| Compound | System | Method | Remark | Result |
|---|---|---|---|---|
| the gas-phase ligand exchange WOCl4 + In(CH3)3 → WO(CH3)Cl3 + In(CH3)2Cl | - | PBE0-D3(BJ)//ωB97X-D3(BJ) | not checked against measurements | TS enthalpy at 298 K relative to separated reactants (singlet pathway, step 2 of 2) -28.5 kJ/mol |
| vapor-phase reaction of Cu(acac)2 with Al(C2H5)3 to form Cu(C2H5)(acac) and Al(C2H5)2(acac) | acac: acetylacetonate | r²SCAN-D4//ωB97X-D3(BJ) | not checked against measurements; a far lower saddle may exist | transition-state enthalpy at 298 K relative to the separated reactants, doublet path, step 2 of 2 -79.9 kJ/mol |
| gas-phase abstraction Ir(acac)(CO)2 + O → Ir(CH3C(O)CHC(CH2)O)(CO)2 + OH | acac: acetylacetonate | r²SCAN-D4//ωB97X-D3(BJ) | the same calculation in ωB97M-V missed its lab check on activation energies | enthalpy change from the isolated reactants to the transition state of step 1 of 2 on the S = 1 surface at 298 K -23.4 kJ/mol |
| gas-phase formation of Nb(CH3)F4 and In(CH3)2F from NbF5 and In(CH3)3 via ligand exchange | - | r²SCAN-D4//ωB97X-D3(BJ) | not checked against measurements | TS enthalpy at 298 K relative to separated reactants (singlet pathway, step 2 of 2) -50.9 kJ/mol |
| gas-phase ligand exchange PtH(CH3)2Cp + AlH3 → PtH2(CH3)Cp + AlH2(CH3) | - | r²SCAN-D4//ωB97X-D3(BJ) | not checked against measurements | TS enthalpy at 298 K relative to separated reactants (singlet pathway, step 2 of 2) -39.3 kJ/mol |
| the gas-phase reaction Ru(EtCp)(dmpd) + Si(NH2)4 → Ru(EtCp)(NH2) + Si(NH2)3(CH(C(CH2)(CH3))2) | second reactant: a molecular model of an amino group; surface modeled: silicon nitride; dmpd: 2,4-dimethylpentadienyl | r²SCAN-D4//ωB97X-D3(BJ) | not checked against measurements; another of the model's groups binds in the highest saddle, which may lie too low | TS enthalpy at 298 K relative to separated reactants (singlet pathway, step 2 of 2) 220.5 kJ/mol |
| the gas-phase oxidative addition RuCl2(CO)2 + HI → RuHCl2I(CO)2 | - | ωB97M-V//ωB97X-D3(BJ) | this method missed its lab check on activation energies; one step's saddle wasn't found in DFT | TS enthalpy at 298 K relative to separated reactants (singlet pathway, step 1 of 2) 50.9 kJ/mol |
| gas-phase ligand exchange Ir(CH2CHCHCH2)Cp + Al(CH3)3 → Ir(CH2CHCHCH2)(CH3) + Al(CH3)2Cp | - | r²SCAN-D4//ωB97X-D3(BJ) | not checked against measurements | TS enthalpy at 298 K relative to separated reactants (singlet pathway, step 2 of 2) 59.8 kJ/mol |
| gas-phase oxidative addition Ir(C2H4)Cp + CH4 → IrH(C2H4)(CH3)Cp | - | ωB97M-V//ωB97X-D3(BJ) | this method missed its lab check on activation energies | TS enthalpy at 298 K relative to separated reactants (singlet pathway, step 2 of 2) -31.7 kJ/mol |
| gas-phase silylation Ni(CH2CHCH2)Cp + Si2Cl6 → Ni(SiCl3)Cp + SiCl3CH2CHCH2 | - | ωB97M-V//ωB97X-D3(BJ) | not checked against measurements; a far lower saddle may exist | TS enthalpy at 298 K relative to separated reactants (singlet pathway, step 2 of 2) 19.7 kJ/mol |